B1 Pt1 Rh2 Y1 (P4/mmm, no. 123) / HSE06 hybrid DFT (remark: doubtful: it includes the strain energy of another functional's geometry) / heat of formation -1.1 eV per atom
Au5 Fe1 (Cmmm, no. 65) / HSE06 hybrid DFT / heat of formation 0.0 eV per atom